First-principles data

Compound; System; Functional; Remark; Result
aminated monoclinic HfO2(001), with 3.8 bridging NH2 and 3.8 bridging OH per nm²; reaction Ru(tmm)(CO)3 → Ru(tmm)(CO)2* + CO (Ru(tmm)(CO)3 = tricarbonyl(trimethylenemethane)ruthenium), 1.06 nm² cell; rev-vdW-DF2//r²SCAN+rVV10; "r2SCAN+rVV10 missed its lab check on barriers; a lower path may exist; the slab has a lower form"; transition-state energy (relative to the separated reactants) 1.21 eV
Ru(0001) (clean surface); "reaction [C7H7N]H* + Ru(EtCp)2 → [C7H7N]Ru(EtCp)* + EtCpH (Ru(EtCp)2 = bis(ethylcyclopentadienyl)ruthenium) at a full inhibitor layer of p-toluidine (bound by toluidine → C7H8N* + ½ H2; 1.9 per nm²), A = 1.57 nm² per cell"; rev-vdW-DF2//r²SCAN+rVV10; not checked against measurements; "transition-state energy (relative to the separated reactants) 2.16 eV; activation barrier (from the adsorbed state) 2.91 eV; reaction energy (from the separated reactants to the adsorbed products) 2.07 eV; reaction energy (from the separated reactants to the separated products) 1.70 eV"